crystal & symmetry & theory & result \\
\hline
C15H18BrNO3 & P21 & r²SCAN+rVV10 & electric field gradient V$_{zz}$ at N -3.29 ×10²¹ V/m²; electric field gradient asymmetry η at the nitrogen nucleus 0.05; modulus of the nitrogen nuclear quadrupole coupling e²Qq/h 1.63 MHz; highest-frequency N NQR line 1.24 MHz; electric field gradient V$_{zz}$ at Br 73.7 ×10²¹ V/m²; electric field gradient asymmetry η at the bromine nucleus 0.11 \\
Sc$_{2}$Cu$_{3}$Zn & P6$_{3}$/mmc, #194 & DFT-r2SCAN & electric field gradient V$_{zz}$ at Sc 0.16 ×10²¹ V/m²; electric field gradient asymmetry η at the scandium nucleus 0.00; modulus of the scandium nuclear quadrupole coupling e²Qq/h 0.855 MHz; highest-frequency Sc NQR line 0.183 MHz; electric field gradient V$_{zz}$ at Cu -1.95 ×10²¹ V/m²; electric field gradient asymmetry η at the copper nucleus 0.15 \\